We ran GGA-PBE on tetragonal SrHfO3 (I4/mcm) (+1.5% uniaxial strain along [100]) and found that its lowest zone-center optical phonon frequency (negative if imaginary) is -86.69 cm^-1, its mean high-frequency relative permittivity is 4.367 and its direction-averaged n(0) is 2.090.
We ran GGA-PBEsol on β′-AgZn (Pm-3m) (+1% biaxial strain in the (001) plane) and found that its mean density of states in a window of roughly ±0.2 eV centred on E_F is 0.244 states/eV per atom and its mean Fermi velocity ⟨v_F⟩ is 14.09 10⁵ m/s.
We ran GGA-PBEsol on CdTe2Zn (P3m1, trigonal) and found that its lattice parameter along the a axis is 4.422 Å, its c lattice constant is 7.325 Å, its theoretical density is 5.798 g/cc and its mean nearest-neighbour (NN) spacing is 2.679 Å.
We ran LDA on Co3Ge2Nb3Si (P-62m, hexagonal) (biaxially strained by -3% in the (10-10) plane, cell otherwise fixed) and found that its mean density of states in a window of roughly ±0.2 eV centred on E_F is 0.876 states/eV per atom and its maximum local spin moment is 0.000 μB.